1. bare NiSi(010), in the setting Pnma, whose b is the shortest axis, surface Ni atom (bonded to 4 Si, and to Cl of the adsorbate; 0.1 Å above the adsorbate-free surface's top heavy atom) beside intact adsorbed Si2Cl6, coverage 0.89 per nm²: r²SCAN ΔSCF on r²SCAN+rVV10 geometries (remark: its lab check passed, but had no case like this; the thin slab distorts; the surface is metastable, as it has a lower form; at best metastable, as a reacted form is lower) Ni 2p3/2 chemical shift referenced to the substrate's own Ni 2p3/2 line -0.87 eV, Ni 2p3/2 BE shift from the substrate line (initial-state part only) -0.89 eV, Ni 2p3/2 final-state shift vs. the substrate line 0.02 eV
2. bare Ni(100), surface Ni atom (bonded to 8 Ni; level with the surface's top heavy atom; one of 16 alike): PBEsol ΔSCF on r²SCAN+rVV10 geometries (remark: about the mean of a spin-split line) Ni 2p3/2 chemical shift referenced to the substrate's own Ni 2p3/2 line -0.58 eV